Compound; Symmetry; Theory; Remark; Formation enthalpy [eV atom⁻¹]; experiment
Ga5AlN3P3; P3m1; r2SCAN meta-GGA; -; -0.41; -
GaYB2O6; R-3, no. 148; MACE-MPA-0+D3(BJ) (machine-learned potential); -; -2.83; -
AlCuCoRu; P4mm, no. 99; vdW-DF; doubtful: it includes the strain energy of another functional's geometry; -0.02; -
Fe3Cu2; P-3m1; DFT (PBEsol); -; 0.56; -
NiPt2Hf3Ge3; P3m1, no. 156; DFT (PBEsol); -; -0.90; -
Ta5Nb3N8; Amm2; DFT (PBEsol); -; -1.28; -
Ba4SbBr5; C2/m; DFT (PBEsol); -; -2.04; -
Al4Pt2Cr; R-3m, no. 166; HSE06 hybrid DFT; -; -0.97; -
La2NBi; P4/nmm, no. 129; AM05; doubtful: it includes the strain energy of another functional's geometry; -1.25; -
HfRuGe; Pnma; DFT-LDA; doubtful: it includes the strain energy of another functional's geometry; -0.73; -
VFe3; I4/mmm; RPA@PBEsol; doubtful: it includes the strain energy of another functional's geometry; -0.05; -
W4TaZrV2Si4; Amm2, no. 38; DFT (PBEsol); -; -0.39; -
TiSrP2O8; C2/c, no. 15; TPSS; doubtful: it includes the strain energy of another functional's geometry; -2.74; -
Sn5In2Ti4Ge; Cm, no. 8; r2SCAN meta-GGA; -; -0.17; -
Ti3Mo2Cu; P-3m1; MACE-MPA-0 (machine-learned potential); -; -0.11; -
ScAsO3; R3m, no. 160; HSE06 hybrid DFT; -; -2.46; -
Ag4Ni2PtCo; I4mm, no. 107; r2SCAN meta-GGA; -; 0.27; -
MoIrO5; Amm2, no. 38; r2SCAN meta-GGA; -; -1.41; -
TaRu2Ni3Al4; P4mm; r2SCAN+rVV10; doubtful: it includes the strain energy of another functional's geometry; -0.62; -
SnSe; P63/mmc; r2SCAN meta-GGA; -; -0.33; SnSe (Pnma): formation enthalpy -94.1 kJ/mol (298 K)
Sn3Ge2Si7; Cm, no. 8; PET-OMat-S (machine-learned potential); -; 0.12; -
α-KrF2; -; PET-MAD-S 1.6 (machine-learned potential); doubtful: it includes the strain energy of another functional's geometry; -0.05; KrF2 (solid): formation enthalpy 20 kJ/mol (298 K)
LaNdBiO2; P4/mmm; DFT (PBEsol); -; -2.67; -
CdBaNaAs; P4/nmm, no. 129; r2SCAN meta-GGA; -; -0.52; -
Pb2PdLa; Cmcm, no. 63; PET-OMAD-S (machine-learned potential); -; -0.49; -
AuLa; R-3m, no. 166; AM05; doubtful: it includes the strain energy of another functional's geometry; -0.60; -
Cu4SrP3; P4/mmm, no. 123; PET-OMat-S (machine-learned potential); -; -0.39; -
C4H7BrClNS2; Cc, no. 9; HSE06 hybrid DFT; -; -0.13; -
W2Nb2CN2; P1, no. 1; PET-MAD-S 1.6 (machine-learned potential); -; -0.52; -
Cu3CoTi4; I4mm, no. 107; r2SCAN meta-GGA; -; -0.10; -
AlNiF6; R-3, no. 148; DFT (PBEsol); doubtful; -2.49; -
Hg6S4SeTe; Cm, no. 8; r2SCAN meta-GGA; -; -0.21; -